Simulation summary

compound; functional; remark; result
Ti2Ga3 on InAlP2(001); r2SCAN with HSE06 band edges; this method failed its lab check; "electron injection barrier 0.93 eV; hole injection barrier 1.30 eV"
titanium dioxide (100) (P42/mnm) with a titanium hydride (112) overlayer; r2SCAN+rVV10; -; "smallest cross-interface atomic separation 1.91 Å; interfacial dipole shift -2.20 eV"
VPd3 on O-terminated diamond(110); r2SCAN with HSE06 band edges; this method failed its lab check; "electron injection barrier 3.39 eV; hole injection barrier 1.91 eV"
GST124(0001) with a titanium aluminide (101) overlayer; r2SCAN+rVV10; this method failed a lab check: work of separation; work of separation 1.09 J m-2
amorphous BeSiO3 on GaN; r2SCAN meta-GGA; a learned potential made the glass; "gate dielectric density 2.253 g/cm3; insulator's high-frequency relative permittivity ε∞ 2.289"
K3OI(110) with a hexagonal cadmium sulfide (11-20) overlayer; r2SCAN+rVV10; -; "work of separation 0.52 J m-2; smallest cross-interface atomic separation 2.04 Å; interfacial dipole shift 2.83 eV"
NbGa3 on c-BN(110); r2SCAN with HSE06 band edges; this method failed its lab check; "electron injection barrier 2.73 eV; hole injection barrier 3.05 eV"
germanium(100)/zinc gallate (100); r2SCAN+rVV10 with HSE06 band edges; -; "valence band step from ZnGa2O4 to Ge 3.62 eV; conduction band step from ZnGa2O4 to Ge -0.12 eV"
P6222 NbGe2(10-11) on Pca21 ZrO2(100); r2SCAN+rVV10; -; "smallest cross-interface atomic separation 2.03 Å; interfacial dipole shift -0.24 eV"
largely disordered Zr3Ni electrode on a-HfO2; r2SCAN meta-GGA; a learned potential made the glass; "work function of the separated electrode 3.374 eV; unrelaxed W_sep 4.126 J m-2"
Mo0.25W0.75Te2/HfSSe van der Waals heterostructure; r2SCAN+rVV10 with HSE06 band edges; unreliable, as it has next to no gap; conduction band step from HfSSe to Mo0.25W0.75Te2 1.083 eV
gallium nitride channel with an a-Mg0.5Ta0.5O1.07N0.46 dielectric; r2SCAN meta-GGA; a learned potential made the glass; "gate dielectric density 6.417 g/cm3; insulator's high-frequency relative permittivity ε∞ 4.438"
4H-SiC channel with an a-Si2Tm2O7 dielectric; r2SCAN meta-GGA; a learned potential made the glass; "gate dielectric density 5.554 g/cm3; insulator's high-frequency relative permittivity ε∞ 2.882"
Hf3Si2 on silicon(100), with Er segregation; r2SCAN meta-GGA; -; interface energy 0.65 J m-2
distrontium silicide (100) with an AlInN2(010) [wurtzite (10-10)] overlayer; r2SCAN+rVV10; -; "work of separation 1.99 J m-2; smallest cross-interface atomic separation 2.44 Å; interfacial dipole shift 2.07 eV"
NiMnSb(110) on top of InGaP2(100) [zincblende (110)]; r2SCAN+rVV10 with HSE06 band edges; this method failed a lab check: a barrier's change between two metals on one substrate; "electron injection barrier 0.68 eV; hole injection barrier 1.10 eV"
Lu3Si5 on aluminum arsenide (001); r2SCAN meta-GGA; -; interface energy 0.31 J m-2
BaAgP(0001)/sodium lutetium sulfide (0001); r2SCAN+rVV10 with HSE06 band edges; -; "valence band step from NaLuS2 to BaAgP 2.64 eV; conduction band step from NaLuS2 to BaAgP 0.13 eV"
potassium selenide (110) with a dimolybdenum nitride (100) overlayer; r2SCAN+rVV10; this method failed a lab check: work of separation; work of separation 0.87 J m-2
CaSnF6(01-12)/lanthanum disilicate (001); r2SCAN+rVV10 with HSE06 band edges; -; "valence band step from La2Si2O7 to CaSnF6 -3.54 eV; conduction band step from La2Si2O7 to CaSnF6 -2.52 eV"
P6/mmm YSi2(10-10) on C2/m Al2O3(100); r2SCAN+rVV10; this method failed a lab check: work of separation; work of separation 0.35 J m-2
lanthanum oxyorthosilicate (10-1) with a silica(100) (I-42d) overlayer; r2SCAN+rVV10; -; "work of separation 1.24 J m-2; smallest cross-interface atomic separation 1.62 Å; interfacial dipole shift 0.94 eV"
yttrium phosphate (100) (zircon structure) covered by titanium(0001); r2SCAN+rVV10; -; interfacial distance 1.79 Å
titanium disilicide on germanium(110); r2SCAN with HSE06 band edges; -; "electron injection barrier 0.42 eV; hole injection barrier 0.24 eV"
thallium on In2AsP(110); r2SCAN with HSE06 band edges; "this method failed a lab check: a barrier's change between two contacts on one III–V crystal; this method failed a lab check: a barrier's change between two nitrides or other such compounds on Si or Ge"; "electron injection barrier 0.05 eV; hole injection barrier 0.70 eV"
platinum(100) with a trigonal lanthanum oxide (0001) overlayer; r2SCAN+rVV10; "an idealized interface; this method failed its lab check"; "inverse interfacial capacitance density including ionic relaxation 0.5 m²/F; relaxed-ion EOT penalty 0.2 Å"
discandium carbide (0001) on top of arsenic triselenide (010); r2SCAN+rVV10 with HSE06 band edges; this method failed a lab check: a barrier's change between two metals on one substrate; "electron injection barrier 0.94 eV; hole injection barrier 1.03 eV"
iron platinum (101) on top of lanthanum oxyorthosilicate (010); r2SCAN+rVV10 with HSE06 band edges; this method failed a lab check: a barrier's change between two metals on one substrate; "electron injection barrier 2.78 eV; hole injection barrier 3.46 eV"
scandium niobate (010) with a hexagonal cadmium sulfide (11-20) overlayer; r2SCAN+rVV10; -; "work of separation 0.85 J m-2; smallest cross-interface atomic separation 2.30 Å; interfacial dipole shift 0.22 eV"
V3Ru on amorphous Al2O3; r2SCAN meta-GGA; a learned potential made the glass; "work function of the separated electrode 3.885 eV; unrelaxed W_sep 2.898 J m-2"
R-3m CaCN2(01-12) on P63/mmc InSe(0001); r2SCAN+rVV10 with HSE06 band edges; -; "valence band step from InSe to CaCN2 0.01 eV; conduction band step from InSe to CaCN2 3.74 eV"
InP0.5625Sb0.4375/gallium antimonide interface on a (001) GaSb substrate; HSE06 + SOC; -; "conduction band step from InP0.5625Sb0.4375 to GaSb 0.413 eV; valence band step from GaSb to InP0.5625Sb0.4375 -0.336 eV; calculated bandgap of InP0.5625Sb0.4375 0.513 eV; calculated bandgap of GaSb 0.589 eV"